Computed values

With r²SCAN, we obtain for a neutral V_Ga center (site 1 of 3) in AlGa₅Mg₆ (Immm) (36-atom supercell, referenced to the pure elements) an E_form of 0.73 eV. With PBEsol, we obtain for a neutral Ge_Au center (site 3 of 3) in AlAu₄Ba₂Ge₃ (P4̄m2) (30-atom supercell, referenced to the pure elements) an E_form of 0.36 eV.